Calculated properties

## zinc diazide (space group P21/c)
BSE on r2SCAN results
linear dichroism at the N 1s absorption edge: 6.84 Mb
redshift of the first nitrogen K-edge peak from the conduction band onset by the Bethe-Salpeter equation: 3.1 eV

## NiBiSe (space group P213)
r²SCAN results
formation energy from the elements: -0.2 eV atom⁻¹

## calcite-type chromium(III) borate
r2SCAN+U results
remark: the magnetic order is undecided
maximum magnetic moment on an individual atom: 2.49 μB
magnetization: 0.81 T
energy of the lowest non-ferromagnetic order relative to the ferromagnetic state: 0.0 meV per magnetic atom

## CsNa6Hg4 (space group P4/mmm)
r2SCAN, from the optical spectrum results
Drude plasma energy ħω_p: 2.67 eV

## hafnium germanate (space group I41/amd)
r²SCAN results
density ρ: 7.52 g/cm^3
energy above the convex hull of competing phases: 20 meV atom⁻¹
cohesive energy E_c: 6.41 eV atom⁻¹

## CdRa3O4 (space group R-3c), (0001)-oriented surface
r²SCAN results
remark: may be polar
E_surf: 0.5 J m⁻²

## Ti2YN3 (space group P-3m1)
r²SCAN results
formation energy from the elements: -1.8 eV atom⁻¹

## SbTe5 (space group P2/m)
r2SCAN, from the Fermi surface results
average plasma frequency: 6.52 eV

## AlNd3O6 (space group Cmc21)
r²SCAN results
shear modulus: 58.9 GPa
E-modulus: 155 GPa

## TiHg2O4 (space group P4322)
HSE results
net spin moment: 0.0 μ_B/atom

## Zn2GeO4 (space group R-3)
HSE results
theoretical energy band gap: 4.1 eV
measured: band gap = 4.68 eV

## ordered Cd0.75Zn0.25S (space group P-43m)
DD-RSH-CAM with spin-orbit coupling results
theoretical energy band gap: 2.9 eV